Calculated properties

When monoclinic Bi3Sb (Cm) is calculated with PET-OMAD-S (machine-learned potential), the bulk elastic modulus is 37 GPa. When the monoclinic AlGa3P2As2 (010) surface (Cm) (film thickness 3.9 Å) is calculated with PBEsol, the conduction band minimum below the vacuum level is 3.78 eV.